| Formula | Space group | Case | Theory | Remark | Result |
|---|---|---|---|---|---|
| Pb4Sn2Te3Se3 | C2/m | - | DFT-PBEsol | - | computed E$_{g}$ (direct) 0.204 eV |
| TlPbSbBr6 | P312 | - | SCAN+rVV10 | - | computed E$_{g}$ (direct) 2.353 eV |
| NiGeO$_{2}$ | P1 | - | SOGGA11-X | doubtful | computed E$_{g}$ (direct) 4.031 eV |
| C$_{2}$N$_{2}$Te | Cmce | at 4.5 gigapascals | HSE06+D3 | - | computed E$_{g}$ (direct) 3.850 eV; hole eff. mass (directional harmonic avg.) 0.892 m_e |
| In$_{5}$GaAlN$_{7}$ (indium gallium aluminum nitride) | R3m | uniaxial strain ∥ [0001]: -1% | DFT-HSE06 | - | computed E$_{g}$ (direct) 1.757 eV |
| BaZnO2 | P3121 | - | DFT-HSE06 | - | computed E$_{g}$ (direct) 3.990 eV |
| cesium copper gold arsenide (Cs4CuAuAs2) | No. 12 | at the lattice parameters of Cs4CuAgAs2 | DFT-HSE06 | - | computed E$_{g}$ (direct) 1.669 eV |
| Mg$_{3}$WN$_{4}$ (magnesium tungsten nitride) | C2/m | (001) plane strained biaxially by +1% | DFT-PBEsol | - | computed E$_{g}$ (direct) 2.525 eV |